Relaxed structures from a DFT study of interstitial B at the Si core of the basal 30° Shockley partial in SiC (P63mc)

They can include metastable forms and reference structures, such as a clean host or a free molecule. Learned potentials proposed many of the starting structures, and made any amorphous part.

The defect in the dipole's cell (BC448Si448, charge -1), relaxed in r2SCAN:
897
Lattice="19.1785 -20.1684 -0.681 18.2296 20.1684 0.7312 0 0 12.3107" pbc="T T T"
Si 11.866 0.263 0.039
C 19.044 -2.833 0.132
C 24.464 -2.809 0.118
Si 20.815 -2.198 0.091
C 15.385 -0.331 0.07
C 17.276 -17.958 0.207
Si 20.838 -17.333 0.207
C 20.895 -5.352 0.222
Si 19.103 -4.729 0.211
Si 15.48 -2.22 0.177
C 15.555 -15.437 0.291
C 20.889 -15.443 0.257
Si 19.115 -14.81 0.267
C 19.143 -12.915 0.293
C 24.504 -12.929 0.322
Si 15.586 -12.291 0.324
Si 20.927 -12.29 0.295
C 15.593 -10.407 0.321
C 20.933 -10.399 0.303
Si 17.37 -9.774 0.299
Si 22.716 -9.761 0.329
C 12.034 -7.894 0.349
C 17.36 -7.882 0.276
C 22.706 -7.86 0.319
Si 15.582 -7.263 0.29
Si 20.919 -7.242 0.276
C 15.557 -5.378 0.259
Si 13.779 -4.758 0.302
Si 24.49 -4.704 0.264
C 13.733 -2.865 0.266
Si 10.248 -2.32 0.333
Si 26.25 -2.149 0.251
C 13.808 -12.906 0.361
C 10.26 -10.391 0.42
C 26.292 -10.41 0.406
Si 12.039 -9.777 0.37
Si 10.255 -7.287 0.412
Si 26.289 -7.233 0.437
C 10.25 -5.415 0.416
C 26.29 -5.335 0.436
Si 28.078 -9.778 0.475
C 28.079 -7.872 0.512
Si 8.481 -4.786 0.494
C 8.487 -2.908 0.535
C 31.71 -5.368 0.645
Si 29.937 -4.721 0.613
Si 8.668 0.247 0.593
C 3.229 -2.845 0.678
C 30.045 -2.827 0.746
Si 5.004 -2.222 0.657
Si 31.819 -2.2 0.773
C 5.078 -0.328 0.755
Si 3.33 0.312 0.788
C 31.906 -0.301 0.877
Si 30.162 0.336 0.945
Si 35.433 0.32 0.862
C 3.429 2.202 0.883
Si 7.052 2.787 0.944
C 8.849 2.113 0.992
C 30.209 2.237 1.034
Si 33.743 2.842 0.975
C 7.092 4.683 1.005
Si 5.305 5.337 0.973
Si 28.482 2.963 1.128
C 28.493 4.823 1.15
Si 10.698 5.294 1.129
Si 32.019 5.37 1.069
C 10.693 7.206 1.137
Si 7.114 7.858 1.054
Si 26.713 5.422 1.217
C 26.712 7.3 1.217
Si 12.477 7.846 1.218
Si 28.491 7.903 1.162
C 12.474 9.742 1.237
Si 24.93 10.399 1.22
C 24.933 12.281 1.219
C 24.997 2.25 1.275
Si 12.522 2.783 1.35
Si 23.221 2.863 1.333
C 12.496 4.68 1.26
C 17.862 4.726 1.346
C 23.182 4.754 1.298
Si 16.076 5.347 1.323
Si 21.404 5.372 1.324
C 16.054 7.243 1.287
C 21.385 7.266 1.3
Si 17.83 7.874 1.303
Si 23.156 7.897 1.272
C 17.824 9.762 1.298
C 23.153 9.777 1.26
Si 14.258 10.382 1.276
Si 19.602 10.398 1.293
C 14.272 12.28 1.304
C 19.614 12.291 1.305
Si 12.492 12.909 1.279
Si 17.839 12.912 1.321
Si 23.164 12.908 1.269
C 23.181 14.791 1.304
Si 21.419 15.43 1.346
Si 25.078 0.344 1.376
C 14.336 2.188 1.412
C 19.696 2.218 1.397
Si 17.911 2.837 1.406
C 17.87 14.801 1.359
Si 16.101 15.434 1.371
C 16.162 17.33 1.444
Si 17.942 17.962 1.445
C 18.045 -0.321 1.545
C 23.338 -0.298 1.467
Si 19.793 0.322 1.493
C 18.016 19.858 1.515
Si 23.508 -2.185 1.624
Si 14.445 0.297 1.586
C 19.936 -17.96 1.733
C 16.379 -2.848 1.711
C 21.727 -2.821 1.651
Si 18.133 -2.211 1.654
C 12.656 -0.353 1.685
Si 18.17 -17.33 1.753
C 18.218 -15.441 1.801
Si 16.448 -14.808 1.829
Si 21.794 -14.816 1.805
C 21.821 -12.917 1.833
Si 18.253 -12.292 1.836
C 18.261 -10.404 1.838
Si 20.04 -9.769 1.837
C 14.694 -7.884 1.839
C 20.028 -7.874 1.816
Si 18.246 -7.255 1.806
C 18.219 -5.368 1.761
C 23.584 -5.334 1.808
Si 16.436 -4.741 1.777
Si 21.783 -4.717 1.753
Si 12.822 -2.236 1.798
C 16.473 -12.915 1.855
Si 12.926 -12.278 1.909
Si 23.608 -12.294 1.858
C 12.929 -10.4 1.901
C 23.612 -10.399 1.876
Si 14.704 -9.774 1.862
Si 25.396 -9.762 1.937
Si 12.914 -7.269 1.876
Si 23.6 -7.229 1.865
C 12.892 -5.382 1.858
Si 11.113 -4.76 1.938
C 11.063 -2.834 1.946
C 27.223 -2.722 1.929
Si 9.367 -9.775 1.968
C 9.365 -7.899 1.956
C 25.39 -7.856 1.96
Si 7.593 -7.277 2.018
C 7.602 -5.401 2.044
Si 27.203 -4.651 1.974
Si 28.974 -7.229 2.071
C 28.99 -5.326 2.106
Si 5.844 -4.75 2.108
Si 7.667 -2.26 2.118
Si 32.603 -4.729 2.209
C 5.881 -2.857 2.169
Si 2.359 -2.209 2.231
Si 29.068 -2.167 2.232
C 7.828 -0.368 2.197
C 32.672 -2.832 2.305
Si 34.459 -2.204 2.314
C 2.428 -0.314 2.306
Si 0.676 0.319 2.333
Si 6.028 0.287 2.283
Si 27.632 0.546 2.339
C 34.538 -0.308 2.395
Si 32.776 0.327 2.436
Si 4.346 2.82 2.439
C 29.277 -0.292 2.486
C 6.128 2.174 2.451
C 32.851 2.218 2.512
C 4.397 4.712 2.496
Si 9.781 2.726 2.622
Si 31.094 2.857 2.575
C 9.792 4.643 2.632
C 31.128 4.748 2.614
Si 8.002 5.309 2.568
C 8.011 7.219 2.599
C 27.615 2.371 2.689
Si 29.371 5.416 2.682
C 29.379 7.295 2.693
Si 9.796 7.847 2.668
C 9.793 9.749 2.703
Si 25.846 2.932 2.782
C 25.829 4.804 2.769
Si 13.395 5.326 2.801
Si 24.053 5.403 2.821
C 13.378 7.226 2.77
C 18.721 7.255 2.847
C 24.044 7.287 2.807
Si 15.157 7.862 2.816
Si 20.494 7.886 2.838
Si 25.82 7.906 2.763
C 15.151 9.754 2.82
C 20.49 9.771 2.828
C 25.818 9.78 2.75
Si 11.576 10.387 2.766
Si 16.932 10.391 2.836
Si 22.266 10.403 2.805
C 11.58 12.293 2.801
C 22.275 12.291 2.811
Si 20.504 12.914 2.844
C 26.03 -0.236 2.946
C 11.605 2.133 2.893
C 22.342 2.237 2.886
Si 15.235 2.822 2.938
Si 20.566 2.851 2.92
C 15.189 4.711 2.862
C 20.522 4.74 2.874
Si 18.742 5.361 2.878
C 16.944 12.287 2.855
Si 15.165 12.911 2.853
C 15.199 14.802 2.895
C 20.528 14.8 2.881
Si 18.763 15.434 2.907
C 20.674 -0.308 3.043
Si 22.422 0.34 2.983
C 17.03 2.206 2.955
C 18.813 17.328 2.97
C 15.393 -0.336 3.113
Si 17.138 0.31 3.061
C 19.02 -2.836 3.2
C 24.427 -2.784 3.214
Si 15.479 -2.224 3.239
Si 20.779 -2.198 3.156
C 17.275 -17.958 3.284
Si 20.84 -17.333 3.283
C 20.891 -15.443 3.335
Si 19.116 -14.811 3.344
C 15.558 -5.379 3.332
C 20.888 -5.358 3.297
Si 19.096 -4.73 3.285
C 13.733 -2.869 3.321
Si 26.214 -2.097 3.342
Si 11.788 0.253 3.288
C 15.555 -15.436 3.368
C 13.808 -12.906 3.438
C 19.143 -12.915 3.371
C 24.502 -12.924 3.4
Si 15.586 -12.291 3.4
Si 20.927 -12.29 3.373
C 15.593 -10.406 3.396
C 20.933 -10.401 3.381
Si 12.039 -9.776 3.446
Si 17.37 -9.774 3.375
Si 22.715 -9.764 3.406
C 12.035 -7.894 3.427
C 17.36 -7.882 3.351
C 22.703 -7.867 3.396
Si 15.582 -7.264 3.367
Si 20.916 -7.246 3.353
Si 13.78 -4.76 3.374
Si 24.476 -4.686 3.351
C 10.259 -10.388 3.498
C 26.292 -10.404 3.484
Si 10.255 -7.289 3.48
Si 26.289 -7.199 3.511
C 10.249 -5.418 3.487
C 26.286 -5.285 3.499
Si 28.074 -9.766 3.552
C 28.071 -7.854 3.59
Si 8.479 -4.792 3.583
C 8.475 -2.919 3.646
Si 10.227 -2.318 3.594
C 31.681 -5.351 3.72
Si 29.895 -4.697 3.688
Si 5.006 -2.221 3.727
C 3.231 -2.845 3.75
C 29.927 -2.803 3.792
Si 31.752 -2.191 3.838
C 5.088 -0.327 3.799
Si 3.335 0.312 3.845
Si 8.593 0.262 3.842
Si 35.433 0.32 3.94
C 31.867 -0.295 3.965
Si 30.103 0.347 4.033
C 3.432 2.202 3.958
Si 7.037 2.803 4.03
C 8.813 2.137 4.089
C 30.203 2.239 4.116
Si 33.743 2.843 4.053
C 7.083 4.694 4.084
Si 5.301 5.344 4.051
Si 32.019 5.371 4.147
Si 7.114 7.861 4.133
C 10.216 -0.509 4.156
Si 28.47 2.93 4.215
C 28.486 4.807 4.23
Si 10.7 5.295 4.203
C 10.693 7.208 4.213
Si 28.49 7.907 4.24
C 24.971 2.314 4.331
C 12.502 4.685 4.331
Si 26.713 5.425 4.295
C 26.712 7.303 4.294
Si 12.476 7.85 4.294
Si 23.154 7.901 4.349
C 12.47 9.75 4.312
C 23.153 9.78 4.337
Si 24.93 10.401 4.298
C 24.934 12.282 4.296
Si 23.165 12.909 4.345
Si 25.056 0.437 4.401
Si 12.535 2.794 4.421
Si 23.202 2.889 4.403
C 17.859 4.726 4.424
C 23.17 4.773 4.374
Si 16.073 5.346 4.401
Si 21.396 5.382 4.401
C 16.053 7.243 4.364
C 21.381 7.272 4.378
Si 17.829 7.875 4.38
C 17.823 9.764 4.375
Si 14.254 10.387 4.353
Si 19.602 10.399 4.37
C 14.262 12.288 4.381
C 19.613 12.292 4.382
Si 12.478 12.922 4.357
Si 17.838 12.913 4.398
C 17.868 14.802 4.437
C 23.182 14.792 4.377
Si 16.098 15.435 4.447
Si 21.42 15.431 4.422
C 23.317 -0.274 4.515
C 14.354 2.189 4.484
C 19.691 2.22 4.475
Si 17.907 2.836 4.484
C 16.158 17.33 4.518
Si 17.94 17.963 4.521
C 18.021 -0.32 4.624
Si 14.532 0.295 4.648
Si 19.775 0.323 4.571
C 18.015 19.858 4.594
C 21.657 -2.818 4.704
Si 18.116 -2.21 4.729
Si 23.412 -2.174 4.661
C 12.843 -0.369 4.741
C 19.939 -17.96 4.81
Si 18.171 -17.331 4.83
C 18.213 -5.367 4.838
Si 21.769 -4.714 4.826
C 16.361 -2.845 4.789
C 18.218 -15.441 4.879
Si 16.447 -14.808 4.907
Si 21.792 -14.811 4.883
C 16.472 -12.914 4.933
C 21.82 -12.914 4.912
Si 18.253 -12.292 4.914
Si 23.609 -12.292 4.937
C 18.259 -10.404 4.915
Si 14.709 -9.779 4.94
Si 20.038 -9.769 4.915
C 14.706 -7.896 4.917
C 20.026 -7.875 4.894
Si 18.244 -7.255 4.883
Si 23.595 -7.231 4.939
C 12.926 -5.421 4.936
C 23.572 -5.345 4.878
Si 16.429 -4.739 4.855
Si 12.869 -2.263 4.872
Si 12.926 -12.277 4.986
C 12.93 -10.398 4.979
C 23.613 -10.395 4.954
Si 9.369 -9.771 5.046
Si 25.398 -9.752 5.014
C 9.368 -7.891 5.035
C 25.392 -7.836 5.036
Si 12.931 -7.288 4.954
Si 11.154 -4.839 5.012
C 11.164 -3.01 5.015
Si 7.592 -7.279 5.098
C 7.594 -5.406 5.124
Si 27.173 -4.618 5.074
C 27.138 -2.684 5.057
Si 28.965 -7.216 5.152
C 28.969 -5.309 5.189
Si 5.834 -4.757 5.187
C 5.848 -2.87 5.249
Si 7.605 -2.252 5.2
Si 32.596 -4.727 5.279
Si 2.366 -2.209 5.307
Si 28.994 -2.142 5.332
C 7.616 -0.359 5.298
C 32.656 -2.832 5.355
Si 34.449 -2.204 5.378
C 2.447 -0.314 5.382
Si 0.683 0.318 5.41
Si 5.932 0.303 5.375
C 29.163 -0.258 5.544
C 34.536 -0.308 5.466
Si 32.777 0.327 5.501
C 6.104 2.188 5.532
Si 4.336 2.832 5.519
C 32.85 2.218 5.587
Si 31.094 2.858 5.648
C 4.39 4.72 5.574
Si 8.004 5.31 5.645
Si 9.8 2.739 5.689
C 9.797 4.65 5.708
C 31.127 4.749 5.691
C 8.011 7.221 5.676
Si 9.796 7.848 5.744
C 27.58 2.388 5.76
C 25.82 4.822 5.847
Si 29.371 5.421 5.752
C 13.377 7.224 5.846
C 29.379 7.298 5.768
Si 25.82 7.907 5.841
C 9.791 9.753 5.778
C 25.819 9.782 5.828
Si 11.573 10.392 5.844
C 10.244 -0.517 5.896
C 25.862 -0.138 5.927
Si 25.822 2.958 5.852
C 15.187 4.71 5.943
Si 13.393 5.322 5.881
Si 24.045 5.413 5.899
C 18.72 7.257 5.924
C 24.041 7.295 5.885
Si 15.156 7.862 5.893
Si 20.492 7.889 5.916
C 15.15 9.755 5.894
C 20.49 9.774 5.906
Si 16.931 10.392 5.913
Si 22.267 10.404 5.883
C 11.574 12.301 5.881
C 16.942 12.288 5.931
C 22.276 12.293 5.888
Si 15.163 12.912 5.928
Si 20.504 12.915 5.921
Si 22.417 0.35 6.049
C 11.637 2.152 5.952
C 17.029 2.206 6.039
C 22.34 2.248 5.964
Si 15.232 2.821 6.02
Si 20.564 2.854 5.998
C 20.519 4.744 5.951
Si 18.741 5.363 5.955
C 15.194 14.804 5.968
C 20.53 14.801 5.957
Si 18.763 15.435 5.983
C 18.815 17.329 6.045
C 20.671 -0.306 6.117
Si 27.565 0.561 6.106
C 24.23 -2.815 6.197
Si 20.754 -2.197 6.228
C 15.387 -0.331 6.227
Si 11.867 0.263 6.195
Si 17.136 0.311 6.163
C 19.003 -2.836 6.276
Si 15.481 -2.221 6.332
Si 25.892 -1.964 6.32
C 17.274 -17.958 6.361
Si 20.838 -17.332 6.362
C 15.554 -15.437 6.446
C 20.89 -15.442 6.412
Si 19.115 -14.81 6.422
C 19.142 -12.915 6.449
C 17.361 -7.881 6.431
Si 15.582 -7.263 6.446
Si 20.915 -7.245 6.43
C 15.558 -5.377 6.415
C 20.881 -5.356 6.373
Si 19.091 -4.729 6.363
Si 24.447 -4.683 6.42
C 13.734 -2.864 6.421
C 13.807 -12.906 6.516
C 24.504 -12.927 6.478
Si 15.586 -12.291 6.48
Si 20.927 -12.29 6.451
C 15.593 -10.406 6.477
C 20.932 -10.4 6.459
Si 12.039 -9.776 6.526
Si 17.37 -9.774 6.454
Si 22.714 -9.763 6.483
C 12.035 -7.894 6.505
C 22.7 -7.867 6.472
Si 13.779 -4.758 6.458
Si 10.249 -2.32 6.489
C 10.26 -10.391 6.576
C 26.291 -10.404 6.559
Si 28.073 -9.767 6.629
Si 10.256 -7.287 6.567
Si 26.289 -7.188 6.596
C 10.251 -5.415 6.572
C 26.285 -5.254 6.604
Si 8.482 -4.786 6.65
C 28.072 -7.857 6.67
C 8.488 -2.908 6.691
Si 8.669 0.247 6.748
C 31.694 -5.358 6.794
Si 29.91 -4.71 6.762
C 3.229 -2.845 6.834
C 29.964 -2.807 6.845
Si 5.004 -2.222 6.812
Si 31.773 -2.197 6.898
C 5.078 -0.328 6.91
Si 3.33 0.313 6.943
C 31.884 -0.3 7.025
Si 35.429 0.319 7.014
C 3.429 2.203 7.038
Si 30.135 0.336 7.096
C 8.849 2.113 7.147
Si 7.052 2.787 7.099
Si 33.741 2.842 7.129
Si 5.305 5.338 7.128
C 30.199 2.239 7.186
C 7.091 4.684 7.16
Si 32.017 5.37 7.225
Si 7.114 7.861 7.209
Si 28.476 2.976 7.281
C 28.49 4.833 7.303
Si 10.698 5.295 7.283
C 10.693 7.208 7.29
Si 28.49 7.903 7.318
C 24.959 2.339 7.412
C 12.497 4.68 7.415
Si 26.709 5.425 7.375
C 16.054 7.243 7.441
C 26.709 7.303 7.374
Si 12.476 7.847 7.37
Si 23.153 7.9 7.429
C 12.473 9.744 7.385
C 23.152 9.78 7.416
Si 14.256 10.385 7.43
Si 19.602 10.399 7.448
Si 24.93 10.4 7.377
C 24.934 12.281 7.375
Si 12.485 12.916 7.435
Si 23.165 12.908 7.425
Si 25.003 0.471 7.483
Si 12.523 2.783 7.505
Si 23.196 2.901 7.485
C 17.861 4.727 7.502
C 23.166 4.781 7.453
Si 16.075 5.348 7.478
Si 21.394 5.386 7.48
C 21.38 7.275 7.455
Si 17.829 7.875 7.458
C 17.824 9.764 7.452
C 14.267 12.284 7.456
C 19.613 12.292 7.46
Si 17.838 12.913 7.475
C 17.867 14.802 7.512
C 23.181 14.791 7.46
Si 16.097 15.435 7.52
Si 21.419 15.43 7.501
C 23.296 -0.277 7.603
C 14.337 2.188 7.568
C 19.698 2.22 7.556
Si 17.912 2.837 7.564
C 16.153 17.33 7.585
Si 17.937 17.962 7.593
Si 23.357 -2.186 7.72
C 18.045 -0.321 7.706
Si 14.447 0.297 7.743
Si 19.792 0.323 7.655
C 18.013 19.858 7.667
C 21.619 -2.823 7.784
Si 18.131 -2.21 7.817
C 12.659 -0.353 7.841
C 19.935 -17.96 7.887
Si 18.17 -17.33 7.907
C 18.218 -5.365 7.92
Si 16.436 -4.74 7.935
Si 21.761 -4.716 7.907
C 16.378 -2.847 7.872
C 18.218 -15.441 7.956
Si 16.447 -14.808 7.984
Si 21.794 -14.815 7.96
C 16.473 -12.915 8.01
C 21.821 -12.917 7.989
Si 18.253 -12.291 7.991
Si 23.608 -12.293 8.014
C 18.26 -10.403 7.993
C 23.611 -10.397 8.031
Si 14.704 -9.774 8.018
Si 20.04 -9.768 7.993
C 14.695 -7.883 7.995
C 20.028 -7.872 7.974
Si 12.914 -7.268 8.032
Si 18.247 -7.253 7.963
Si 23.593 -7.231 8.014
C 12.893 -5.382 8.014
C 23.562 -5.347 7.951
Si 12.824 -2.236 7.954
Si 12.925 -12.279 8.065
C 12.929 -10.4 8.057
Si 9.367 -9.776 8.123
Si 25.397 -9.757 8.088
C 9.365 -7.899 8.112
C 25.388 -7.846 8.11
Si 11.114 -4.76 8.094
C 11.065 -2.834 8.102
Si 7.593 -7.277 8.174
Si 28.999 -7.261 8.23
C 7.602 -5.402 8.199
Si 27.272 -4.718 8.209
C 29.042 -5.387 8.27
Si 5.844 -4.75 8.264
C 5.88 -2.857 8.324
Si 7.667 -2.26 8.274
Si 32.607 -4.731 8.356
C 32.67 -2.832 8.431
Si 2.357 -2.209 8.384
C 7.828 -0.368 8.352
Si 6.028 0.287 8.438
Si 29.198 -2.198 8.465
Si 34.457 -2.205 8.453
C 2.427 -0.314 8.46
C 34.535 -0.309 8.544
Si 0.674 0.318 8.487
Si 27.623 0.549 8.454
C 27.559 -2.959 8.588
Si 32.772 0.325 8.584
C 6.128 2.174 8.607
Si 4.346 2.82 8.594
Si 25.906 -1.92 8.707
C 29.272 -0.302 8.652
C 32.848 2.216 8.664
Si 31.09 2.853 8.727
C 4.396 4.712 8.651
Si 8.002 5.308 8.723
C 27.619 2.373 8.833
Si 9.781 2.726 8.777
C 9.792 4.643 8.786
C 31.125 4.746 8.769
Si 29.369 5.414 8.839
C 8.01 7.219 8.752
C 29.378 7.294 8.85
Si 9.796 7.846 8.821
Si 25.842 2.92 8.945
C 25.827 4.799 8.932
C 13.378 7.224 8.923
Si 25.82 7.904 8.921
C 9.795 9.748 8.854
C 25.818 9.779 8.907
Si 11.584 10.375 8.921
C 25.965 -0.08 8.988
C 11.605 2.133 9.048
C 22.35 2.241 9.049
C 15.189 4.711 9.018
C 20.522 4.741 9.031
Si 13.395 5.325 8.956
Si 18.743 5.361 9.035
Si 24.053 5.402 8.979
C 18.721 7.255 9.002
C 24.044 7.288 8.964
Si 15.157 7.861 8.97
Si 20.493 7.887 8.995
C 15.152 9.752 8.971
C 20.489 9.772 8.984
Si 16.933 10.391 8.991
Si 22.266 10.403 8.961
C 11.599 12.269 8.959
C 16.946 12.286 9.009
C 22.274 12.291 8.966
Si 15.168 12.909 9.005
Si 20.503 12.914 8.999
C 15.202 14.8 9.045
C 20.527 14.8 9.035
Si 22.435 0.342 9.148
C 17.032 2.206 9.113
Si 15.236 2.822 9.095
Si 20.571 2.851 9.081
Si 18.761 15.434 9.06
C 18.809 17.328 9.121
C 24.282 -2.807 9.235
C 20.685 -0.306 9.212
Si 17.142 0.31 9.223
Si 20.786 -2.197 9.334
C 15.396 -0.335 9.272
C 17.275 -17.959 9.438
Si 20.839 -17.334 9.437
Si 19.097 -4.727 9.448
C 19.025 -2.833 9.375
Si 15.483 -2.224 9.4
Si 11.788 0.253 9.443
C 15.555 -15.437 9.523
C 20.89 -15.443 9.49
Si 19.115 -14.811 9.499
C 19.143 -12.915 9.526
Si 20.927 -12.29 9.528
C 20.933 -10.399 9.536
Si 17.37 -9.774 9.531
C 17.361 -7.881 9.508
Si 15.583 -7.263 9.523
Si 20.918 -7.242 9.511
C 15.559 -5.378 9.49
C 20.888 -5.352 9.461
Si 13.781 -4.76 9.531
Si 24.469 -4.679 9.471
C 13.736 -2.869 9.479
C 13.808 -12.907 9.593
C 24.501 -12.926 9.555
Si 15.586 -12.291 9.555
C 15.594 -10.406 9.552
C 26.29 -10.41 9.636
Si 12.039 -9.777 9.602
Si 22.715 -9.762 9.563
C 12.035 -7.895 9.582
C 22.704 -7.863 9.554
Si 10.255 -7.289 9.635
C 10.249 -5.418 9.642
C 10.259 -10.39 9.654
Si 28.076 -9.779 9.707
C 28.078 -7.875 9.746
Si 26.286 -7.226 9.676
C 26.288 -5.328 9.686
Si 8.479 -4.792 9.738
Si 10.227 -2.318 9.749
Si 29.949 -4.731 9.843
C 8.475 -2.919 9.801
C 31.72 -5.374 9.876
C 3.228 -2.845 9.905
Si 5.005 -2.221 9.881
C 30.085 -2.829 9.985
B 27.064 -2.612 10.009
Si 31.836 -2.198 10.008
C 5.087 -0.327 9.954
Si 3.334 0.312 10
Si 8.593 0.262 9.997
C 31.887 -0.298 10.122
Si 35.433 0.319 10.092
C 3.431 2.201 10.113
Si 30.116 0.339 10.19
C 8.813 2.137 10.244
Si 7.037 2.802 10.185
Si 33.742 2.842 10.205
C 7.083 4.694 10.239
Si 5.301 5.342 10.206
C 10.216 -0.509 10.311
C 30.208 2.231 10.273
Si 32.019 5.37 10.301
Si 7.113 7.858 10.286
Si 28.474 2.918 10.365
C 28.487 4.798 10.387
Si 10.7 5.294 10.358
C 10.694 7.206 10.367
Si 12.478 7.842 10.449
Si 28.489 7.904 10.397
C 24.996 2.264 10.514
C 12.502 4.684 10.486
C 23.181 4.758 10.531
Si 26.713 5.414 10.454
C 16.053 7.241 10.52
C 21.385 7.267 10.533
C 26.712 7.296 10.452
Si 17.829 7.873 10.536
Si 23.156 7.897 10.506
C 12.477 9.736 10.467
C 17.824 9.762 10.53
C 23.153 9.778 10.493
Si 14.26 10.379 10.508
Si 19.602 10.398 10.527
Si 24.93 10.4 10.454
C 14.277 12.277 10.536
C 19.613 12.291 10.538
C 24.934 12.282 10.451
Si 12.499 12.903 10.512
Si 23.164 12.909 10.501
C 23.181 14.792 10.532
Si 25.122 0.357 10.587
C 14.353 2.189 10.639
C 19.697 2.218 10.635
Si 12.535 2.794 10.576
Si 17.911 2.835 10.642
Si 23.226 2.867 10.569
C 17.861 4.724 10.581
Si 16.075 5.345 10.557
Si 21.404 5.374 10.557
Si 17.839 12.912 10.553
C 17.87 14.801 10.591
Si 16.1 15.433 10.6
Si 21.418 15.431 10.576
C 23.365 -0.287 10.684
Si 19.789 0.321 10.736
C 16.157 17.329 10.666
Si 17.939 17.962 10.672
C 18.015 19.857 10.747
Si 23.521 -2.174 10.824
C 18.031 -0.319 10.787
Si 14.531 0.296 10.804
C 21.731 -2.813 10.884
Si 18.13 -2.209 10.899
C 12.842 -0.368 10.897
C 19.938 -17.961 10.965
Si 18.171 -17.332 10.985
C 18.218 -15.442 11.034
Si 21.791 -14.812 11.039
Si 18.245 -7.253 11.041
C 18.216 -5.365 10.999
C 23.587 -5.329 11.032
Si 16.432 -4.739 11.014
Si 21.788 -4.709 10.984
C 16.371 -2.843 10.952
Si 12.868 -2.263 11.027
Si 16.447 -14.809 11.062
C 16.472 -12.915 11.088
C 21.818 -12.916 11.067
Si 12.926 -12.278 11.141
Si 18.253 -12.292 11.069
Si 23.607 -12.295 11.092
C 12.93 -10.399 11.134
C 18.26 -10.404 11.071
C 23.61 -10.401 11.11
Si 14.708 -9.78 11.095
Si 20.039 -9.768 11.071
C 14.705 -7.896 11.072
C 20.028 -7.873 11.052
Si 12.931 -7.289 11.109
Si 23.602 -7.226 11.095
C 12.926 -5.421 11.091
Si 9.368 -9.772 11.201
Si 25.395 -9.768 11.169
C 9.368 -7.892 11.19
C 25.387 -7.865 11.192
Si 11.154 -4.84 11.167
C 11.164 -3.01 11.17
Si 7.592 -7.279 11.253
Si 28.999 -7.264 11.302
C 7.594 -5.406 11.279
C 29.044 -5.384 11.343
Si 5.834 -4.756 11.342
Si 27.27 -4.765 11.266
Si 32.618 -4.735 11.44
C 5.847 -2.87 11.404
C 27.466 -2.894 11.412
Si 7.604 -2.252 11.355
C 32.702 -2.839 11.535
Si 2.364 -2.209 11.462
Si 29.195 -2.201 11.537
Si 34.474 -2.206 11.544
C 7.616 -0.359 11.453
C 2.446 -0.314 11.537
Si 5.931 0.303 11.53
C 34.547 -0.309 11.623
Si 0.683 0.317 11.565
C 29.209 -0.293 11.716
Si 32.79 0.328 11.657
C 6.103 2.188 11.687
C 32.855 2.218 11.743
Si 4.336 2.832 11.674
C 4.39 4.719 11.729
Si 9.8 2.739 11.844
Si 31.098 2.857 11.802
C 31.129 4.748 11.846
Si 8.004 5.309 11.8
C 8.011 7.218 11.83
C 27.6 2.355 11.916
C 9.797 4.65 11.864
Si 29.372 5.415 11.907
C 29.38 7.294 11.923
Si 9.797 7.843 11.9
C 9.796 9.744 11.934
Si 25.841 2.92 12.021
C 25.827 4.795 12.011
Si 13.393 5.321 12.038
C 13.377 7.221 12.004
C 24.045 7.284 12.041
Si 15.157 7.859 12.05
Si 25.821 7.904 11.996
C 25.819 9.78 11.983
Si 11.584 10.374 11.999
Si 22.267 10.403 12.038
C 11.6 12.27 12.035
C 22.275 12.292 12.044
C 10.243 -0.518 12.05
C 25.975 -0.305 12.141
C 11.636 2.152 12.107
C 22.355 2.229 12.125
C 15.187 4.71 12.099
C 20.527 4.737 12.107
Si 18.745 5.359 12.111
Si 24.055 5.398 12.056
C 18.723 7.254 12.08
Si 20.496 7.884 12.072
C 15.152 9.75 12.052
C 20.491 9.77 12.062
Si 16.933 10.389 12.069
C 16.948 12.284 12.088
Si 15.171 12.906 12.085
Si 20.504 12.914 12.077
C 15.208 14.796 12.127
C 20.529 14.801 12.113
Si 18.763 15.434 12.139
Si 22.456 0.331 12.215
C 17.028 2.206 12.193
Si 15.231 2.821 12.175
Si 20.576 2.846 12.157
C 18.812 17.329 12.201
C 20.7 -0.309 12.281
Si 17.135 0.311 12.318
Si 27.612 0.53 12.286
